Os2Al3 [I4/mmm] (stoichiometric crystal) was studied in r2SCAN + transition-state theory with r2SCAN vibrations (remark: this method missed its lab check on diffusion in compounds; uses lower magnetic states in which it wasn't relaxed; a lower path may exist), where its local Arrhenius slope −k_B ∂ln D/∂(1/T) at 300 °C for net-transport, non-tracer D of Al within the basal plane equals 3.52 eV, its lg(D_⊥c/(cm²/s)) of Al, net-transport non-tracer diffusivity, T = 100 °C equals -48.9, its lg(D_⊥c/(cm²/s)) of Al, net-transport non-tracer diffusivity, T = 300 °C equals -32.3, its lg(D_⊥c/(cm²/s)) of Al, net-transport non-tracer diffusivity, T = 400 °C equals -27.7, its in-plane (basal) D_0 for net mass transport of Al, non-tracer equals 0.05 cm²/s and its ΔV* for Al diffusion ⊥ c (net transport, not tracer) equals 0.55 atomic volumes.
The model's 39 O atoms bonded to three Hf in the amorphous HfO2 in a stack of amorphous HfO2 sandwiched between two Ru(0001) electrodes was studied in PBEsol on r2SCAN geometries (remark: atoms' shifts narrowly missed their lab check; one small model of the interface; the stack has a lower, rebuilt form; the shift's zero is unsure by a few tenths of an eV), where its average initial-state O 1s chemical shift referenced to the mean peak position in amorphous HfO2 between 3 and 5.5 Å from the metal equals -0.08 eV, its lowest initial-state O 1s chemical shift referenced to the mean peak position in amorphous HfO2 between 3 and 5.5 Å from the metal equals -0.59 eV and its max. initial-state O 1s BE shift vs. the mean BE in a-HfO2, 3–5.5 Å from the metal equals 0.40 eV.
Within r2SCAN-D4//ωB97X-D3(BJ), the gas-phase ion-pair formation e⁻ + HfCl(NMe2)2 → HfCl(NMe2)⁺ + NMe2⁻ + e⁻ (remark: not checked against measurements) is found to have a thermodynamic threshold energy at 0 K of 9.89 eV.
Within PBEsol, the band of the Ge-H stretch of GeH bonded to Ge and two Si (one mode per cell) at the reacting site before the step Si-H* + Hf(NMe2)4 → Si-Hf(NMe2)3* + HNMe2 on Si0.5Ge0.5(100)-(2×1), with one H on each dimer atom (1.2 nm² cell) (remark: one random arrangement of the alloy) is found to have a harmonic normal-mode frequency of 2008 cm-1.